DFT results

At the a learned potential, on slabs that it relaxed and DFT didn't level, BaGdCo3B3F (space group P4/nmm) shows a weighted surface energy ⟨γ⟩ from the Wulff construction (slabs optimised with an ML potential, not with DFT) of 0.98 J/m2, a Wulff area fraction of the main facet family from slabs relaxed with a machine-learning potential but not with DFT of 66 %, an equilibrium crystal shape (ECS) flatness (slabs relaxed by ML potential, not DFT) of 4.03, an equilibrium morphology elongation (slabs optimised with an ML potential, not with DFT) of 1 and an equilibrium morphology sphericity (slabs optimised by ML potential, not by DFT) of 0.69. At the DFT (r2SCAN) level, Sr29La2O32 (space group C2/m) shows a shear modulus of 56 GPa and an E of 140 GPa. At the spin-polarised G₀W₀@HSE06 (with r²SCAN+U's spin-orbit coupling added) level, Li3As4O12 (space group C2/m, No. 12) (start: HSE06) shows a CBM spin splitting (G0W0+SOC, HSE06 starting point) of 3.70 eV. According to hybrid DFT (HSE06), Cu3AsSeS3 (space group Cm) has a calculated smallest direct gap of 0.59 eV and a calculated Eg^SOC of 0.39 eV. According to r²SCAN+rVV10, Cu3Ga4Se8 (space group P1, No. 1) has a calculated density of 5.49 g/cm^3, a ΔE vs. competing phases of 15 meV/atom, a cohesive energy Ec of 3.63 eV atom⁻¹ and a N(EF) of 0.38 per eV per atom. At the DFT (PBEsol) level, Ba4Bi3 (space group I-43d, No. 220) shows a K0 of 28 GPa. At the DFT (r2SCAN) level, the (10-14) facet of LaNiO3 (space group R-3c, No. 167) shows a specific surface energy of 1.29 J/m2. According to hybrid DFT (HSE06), NaAlO2 (sodium metaaluminate) (space group Cm, No. 8) has a calculated smallest direct gap of 4.64 eV. According to a fit to the RPA's screening (on r²SCAN's bands), Lu2O2(CO3) (lutetium oxycarbonate) (space group Cmcm, No. 63) has a screening wavenumber of 1.48 Å⁻¹. According to DFT (r2SCAN), the (1 1 -1) facet of Hf2Ta4Rh5Ir2Sb7 (space group P1, No. 1) (remark: may be polar) has a specific surface energy of 1.81 J/m2. According to hybrid DFT (HSE06), ZnBe3Se4 (space group Cm, No. 8) has a p-type Fermi surface complexity factor calculated with the HSE06 hybrid functional of 1.2, a mh* in the lightest direction (HSE06) of 0.27 m0, a largest principal hole effective mass (HSE06) of 1.62 m0, a minimum same-k energy spacing between the topmost valence band and the next near the valence band maximum in HSE06 of 0.05 eV, an assured hole complexity factor calculated with the HSE06 hybrid functional of 1.2 and an assured valence-band density of states effective mass at the HSE06 level of 0.57 m0. According to r²SCAN+rVV10, Sc4Cr5MoO24 (space group Cmm2, No. 35) has a heat of formation of -2.43 eV atom⁻¹. At the DFT (r2SCAN) level, NaZr2N3 (space group I4/mmm) shows a K0 of 155 GPa. At the r²SCAN+rVV10 level, Cs12Ag5BiCuTa5Te20Se4 (space group F222, No. 22) shows a volume of 39.1 Å³/atom. According to r²SCAN+rVV10, Co3IrGe3Sb6Se3 (space group R3, No. 146) has a calculated density of 7.71 g/cm^3, a ΔE vs. competing phases of 86 meV/atom and a cohesive energy Ec of 3.95 eV atom⁻¹. According to DFT (r2SCAN), CoZr7Br6 (space group R-3, No. 148) has a shear modulus of 15 GPa and an E of 39 GPa. According to DFT (r2SCAN), PdPtAu (space group P-3m1, No. 164) has a heat of formation of -0.02 eV atom⁻¹. According to the study of a defect (r²SCAN, against HSE06's band edges), Sc_Ti in Pb3NdAlTi3O12 (space group R3c, No. 161) has a defect formation energy (DFE) with EF at the center of the band gap, under defect-favoring growth conditions of -0.13 eV. At the hybrid DFT (HSE06) level, NdTaO4 (neodymium tantalate) (space group Pbca, No. 61) (remark: 4f levels left out) shows a calculated band gap Eg of 5.99 eV. According to DFT (r2SCAN), Ba3YIn2O4 (space group P-42m, No. 111) has a calculated density of 5.74 g/cm^3, a ΔE vs. competing phases of 54 meV/atom, a cohesive energy Ec of 5.07 eV atom⁻¹ and a N(EF) of 0.07 per eV per atom. According to r²SCAN+rVV10, Dy2NCl3 (space group Pbcn, No. 60) has a volume of 21.4 Å³/atom. At the DFT (r2SCAN) level, the (1 0 3) facet of DyCo2B2 (space group I4/mmm, No. 139) (no spin) shows a specific surface energy of 2.25 J/m2. At the DD-r²SCANH with spin-orbit coupling level, MgMoTeO6 (magnesium telluromolybdate) (space group P21212, No. 18) shows a difference between the lowest direct and fundamental band gaps (E_dir − Eg) in DD-r2SCANH of 0.10 eV. At the r²SCAN+rVV10 level, Cs2CaH2F2 (space group I4/mmm, No. 139) shows a calculated density of 3.72 g/cm^3, a ΔE vs. competing phases of -2 meV/atom and a cohesive energy Ec of 3.49 eV atom⁻¹.